First-principles data

| formula | system | method | remark | result |
|---|---|---|---|---|
| HfO2 in the tetragonal P42/nmc structure with Ni replacing 3.12% of the cations, charge-balanced by vacancies on 1.56% of the O sites | stress-free, one quasi-random Hf31NiO63 cell | r2SCAN meta-GGA | not checked against measurements; the tetragonal cell is distorted, and is tetragonal only on average | shortest edge of the pseudocubic cell 5.071 Å; middle edge of the pseudocubic cell 5.071 Å; longest edge of the pseudocubic cell 5.179 Å |
| the gas-phase reaction WCp2H2 + H2O → WCp2H(OH) + H2 | - | r²SCAN-D4//PBE0-D3(BJ) | not checked against measurements | reaction enthalpy at 298 K 20.2 kJ/mol |
| fluorinated monoclinic HfO2(-111), with 18.3 F per nm² | one impact of a neutral 25 eV Ar atom, incident along the normal, aimed at a point 0.1 Å from the highest atom, which is F, on a line that passes 0.08 Å from F 1.8 Å above the top and 0.69 Å from Hf at the top, slab at 0 K | r²SCAN molecular dynamics | not checked against measurements; one trajectory, not a mean | exit angle of the reflected Ar (from the normal) 38 degrees; scattering angle of the reflected Ar (from its incident direction) 142 degrees |
| amorphous InGaZnO4 of low density (5.53 g/cm³) | Zn atom (with a share of the trapped electrons; neighbours O at 1.94, 1.99 and 1.99 Å; nearest metal Ga at 2.55 Å; 1.75 Å from the defect) at an O vacancy (charge 0; the missing O was bonded to 1 In, 1 Ga and 2 Zn; nearest metals Ga at 1.6 Å, Zn at 1.8 Å, In at 2.2 Å, Zn at 2.6 Å and Ga at 3.5 Å) | r2SCAN meta-GGA | not checked against measurements; a learned potential made the glass; with the core hole its sign may differ | initial-state Zn 1s binding-energy shift (relative to its element's mean in the defect-free film) 0.49 eV; initial-state Zn 1s binding-energy shift (relative to the same atom without the defect) 0.70 eV |
| the gas-phase dissociation CF3CF2CH3⁺ → CH3CFCF3⁺ + F | parent molecule: 1,1,1,2,2-pentafluoropropane | ωB97M-V//ωB97X-D3(BJ) | not checked against measurements | dissociation energy at 0 K 2.13 eV |
| interstitial O in amorphous In-Ga-Zn-O with an In:Ga:Zn atomic ratio of 4:1:1 | at a site where it rests at charge 0 as a peroxide ion, with O bonded to Ga at 1.94 Å, Zn at 2.11 Å, In at 2.47 Å, and O bonded to In at 2.25 Å, In at 2.29 Å, Fermi level at the conduction band minimum, against ½O2 | DD-PBE0 | a learned potential made the glass; not checked against measurements, and a related check on crystals missed; one site in one model | formation energy (charge 0) 0.99 eV; formation energy (charge -2) -1.07 eV |
| gaseous diethylselenium (SeEt2) | Se atom (bonded to 2 C), isolated molecule | r²SCAN ΔSCF on r²SCAN+rVV10 geometries | its lab check passed, but lacked some of these elements; its calibration, in a metal, may not carry over | core-level Se 3d5/2 binding energy (from the vacuum level, calibrated to one measured line) 60.76 eV |
| SiO2/Si0.75Ge0.25(110) strained to Si | Si atom (bonded to 1 H at 1.65 Å, 3 Si at 2.33 to 2.34 Å and 1 Ge at 2.56 Å; bonded to the added H; 8.5 Å into the Si0.75Ge0.25 from the interface) at interstitial H (charge -1; 8.5 Å into the Si0.75Ge0.25 from the interface) in a stack | PBEsol ΔSCF on HSE06 geometries | atoms' shifts narrowly missed their lab check; one small model of the interface; the frozen core made Si's shifts 12% too large in test molecules | core-level Si 2p binding-energy shift (relative to the mean line inside the Si0.75Ge0.25 without the defect) -0.41 eV; initial-state part of the Si 2p shift (relative to the mean line inside the Si0.75Ge0.25 without the defect) -0.44 eV; final-state (screening) part of the Si 2p shift (relative to the mean line inside the Si0.75Ge0.25 without the defect) 0.03 eV |
| hydrolysis of the Si–O bond of Si(OH)F2-OH in aqueous solution | 3 further explicit waters, in pure water, associative path | ωB97M-V/C-PCM//B3LYP-D4 | this method missed its lab check | Gibbs energy of the reactant complex relative to the separated reactants (25 °C) 5.7 kJ/mol; Gibbs energy of the first transition state relative to the separated reactants (Si-O forms, 25 °C) 28.0 kJ/mol; Gibbs energy of the intermediate relative to the separated reactants (adduct, 25 °C) 20.0 kJ/mol; Gibbs energy of the second transition state relative to the separated reactants (Si-O breaks and 2 H transfers, 25 °C) 75.3 kJ/mol; Gibbs energy of the product complex relative to the separated reactants (25 °C) 5.9 kJ/mol |
| isolated system of one neutral nickel atom and one neutral rubidium atom | lowest electronic state found, head-on collision, by centre-of-mass energy | scalar-relativistic ωB97M-V | not checked against measurements | distance of closest approach (at 1000 eV) 0.588 Å; distance of closest approach (at 3000 eV) 0.4082 Å |
| *H2O + *Cl → *HCl + *OH on Ru(0001) | - | optB88-vdW//rev-vdW-DF2 | not checked against measurements | reaction energy (each species adsorbed separately) 1.43 eV |
| fluorinated α-Al2O3(0001), with 15.3 F per nm² | ligand transfer F* + Ga(CH3)3 → CH3* + GaF(CH3)2, which hands CH3 to a top Al atom (originally bonded to 3 O and 3 F), 1.37 nm² cell | HSE06-D3(BJ)//r²SCAN+rVV10 | not checked against measurements | adsorption energy before reaction (negative if bound) -0.49 eV |
| tetragonal (P4mm) BaTiO3(001) sandwiched between SrO-terminated SrRuO3(001) electrodes under short-circuit conditions | 17 cation planes thick, ending in TiO2, cubic perovskite SrRuO3 strained to fit the film, abrupt single-domain model, with Zr in place of all the outermost cations at its top interface, polarized toward the top interface | LDA on r²SCAN+rVV10 geometries | not checked against measurements | out-of-plane electric field in the film (negative if it opposes the polarization) -1.7 MV/cm |
| *CH2C(O)CHCHCHCH + *O → *CHCHCHCHC(CH)O + *OH on Ir(211) | - | optB88-vdW//rev-vdW-DF2 | the same calculation in rev-vdW-DF2 missed its lab check; a much lower path may exist | activation barrier from the separately adsorbed reactants 1.94 eV |
| normally bonded Si-Si pair near the interface between SiO2 and the (001) face of Si0.5Ge0.5 constrained to the Si in-plane lattice parameter | 1.6 Å into the Si0.5Ge0.5 from interface 1, total charge 0, reaction: among the atoms of Si-Si + H2O, a step that breaks Si-Si and O-H and forms Si-O, Si-H and Si-O | HSE06 hybrid DFT | one path at one site in one model; not checked against measurements | energy of the initial state relative to the neutral site alone and H2O in the gas -0.06 eV; energy of the final state relative to the neutral site alone and H2O in the gas 0.27 eV |
| Ti adatom on suspended graphene containing a divacancy (DV) | - | rev-vdW-DF2 on r²SCAN+rVV10 geometries | the same calculation in r2SCAN+rVV10 missed its lab check | binding energy (at its deepest site, against the free atom, positive if bound) 7.05 eV; energy relative to the free atom (at the transition state for passing through) -5.75 eV; energy relative to an adatom on the pristine sheet (at its deepest site) -5.29 eV; energy relative to an adatom on the pristine sheet (at the transition state for passing through) -3.98 eV |